Formula; Functional; Remark; Phonon-limited electron mean free path at 295 K along the a axis, calculated as ρλ divided by the phonon-limited resistivity [nm]; λc at 295 K, electron mean free path from (ρλ)_c/ρph,c [nm]; Current-weighted average electronic mean free path in the a direction at 295 K [nm]; Current-weighted electron MFP along c at 295 K [nm]
hexagonal Laves phase YOs₂; PBEsol + Boltzmann transport; "the same calculation in r2SCAN missed its lab check; the phonons aren't converged; the lattice has imaginary phonons at 295 K in one or more functionals; the mean free path is too short for Boltzmann transport to be reliable"; 1.45; 1.42; 1.77; 1.60